* tetragonal VO (#129), neutral interstitial H, 32-atom cell, O-rich: hybrid DFT (HSE06) (remark: doubtful: it includes the strain energy of another functional's geometry) E_form -2.9 eV
* thortveitite-type Y2Si2O7, Cu replacing Si, 1 in 6: r²SCAN+D3(BJ) theoretical largest spacing between adjacent energy levels near the Fermi level 4.112 eV, theoretical HOMO-LUMO gap 0.805 eV